Calculated properties

When an O atom (of a hydroxyl; neighbours Ga at 2.09 Å (which has 5 O), In at 2.11 Å (5 O), Zn at 2.23 Å (5 O); H at 0.991 Å; 0.99 Å from the defect) at interstitial H (charge +1; as a hydroxyl; nearest metals In at 2.5 Å, Ga at 2.6 Å, Ga at 2.7 Å, Zn at 2.7 Å and In at 3.0 Å) in amorphous InGaZnO4 (1 eV broadening, energy scale calibrated to ZnO's measured peak) is calculated with r2SCAN with half a core hole (remark: such values missed their lab check; a learned potential made the glass), the O K-edge XANES onset energy at σ = 0.25 Mb is 533.16 eV, the spectral centroid E<sub>c</sub> of the oxygen K-edge absorption in the range 528 to 548 eV is 539.87 eV, the O K-edge XAS peak position (1st of 2 peaks) is 538.0 eV and the O K-edge NEXAFS peak energy (2nd peak out of 2) is 540.6 eV.